At the DFT (r2SCAN) level, a Si vacancy near the SiO2/Si(111) interface (7.8 Å into the Si from interface 2, at a site bonded to 4 Si) (remark: one site in one model; shallow levels aren't counted; a nearby site is lower; a lower state of another sort isn't counted) shows a thermodynamically stable charge state with the Fermi level at the Si valence band maximum of 0.00 e and a stable charge state at the Si CBM of -1 e.